Calculated properties

monoclinic ZrO<sub>2</sub>, pair made of F at the O position and F at the O position (FO–FO), charge +1, spin 1/2, on the O site with 3 Zr at a mean 2.09 Å and the O site with 3 Zr at a mean 2.09 Å, about C1 symmetry, nucleus: Zr with 7 O at 2.07 to 2.27 Å, 3.28 Å from the atom with the most spin by r²SCAN on HSE06 geometries (remark: not checked against measurements) → ⁹¹Zr quadrupole coupling constant C<sub>Q</sub> -16.8 MHz
ordered Hf<sub>0.5</sub>Zr<sub>0.5</sub>O<sub>2</sub> (space group Pc), pair made of Al at the Zr position and Si at the Hf position (AlZr–SiHf), polar orthorhombic phase, Hf and Zr in alternate (001) planes, charge 0, spin 1/2, about C1 symmetry, nucleus: Zr with 7 O at 2.03 to 2.33 Å, 3.58 Å from the atom with the most spin by DD-PBE0 on HSE06 geometries (remark: a lower, rearranged state exists) → ⁹¹Zr quadrupole coupling constant C<sub>Q</sub> -33.6 MHz, spin density integrated over the atom's Voronoi cell -0.001 electrons